Calculated properties

Calculations on BOF (boron oxyfluoride) [Pmn21] (orbitals: B F O) with r²SCAN+D4 yield a relative O-p weight at the valence band edge of the isolated layer of 7 %, a B s contribution to the monolayer conduction band minimum of 10 %, a B p-projected share of the lowest unoccupied states of the isolated monolayer of 57 %, a F s contribution to the monolayer conduction band minimum of 1 %, a F p-projected share of the lowest unoccupied states of the isolated monolayer of 4 % and an O s contribution to the monolayer conduction band minimum of 16 %. With r2SCAN, we obtain for AlAsO3 (aluminum arsenite) [R-3] (orbitals: Al As O) a relative O-p weight at the valence band edge of the isolated layer of 65 %, an Al s contribution to the monolayer conduction band minimum of 0.0 %, an Al p-projected share of the lowest unoccupied states of the isolated monolayer of 3 %, an As s contribution to the monolayer conduction band minimum of 0.0 %, an As p-projected share of the lowest unoccupied states of the isolated monolayer of 61 % and an O s contribution to the monolayer conduction band minimum of 11 %.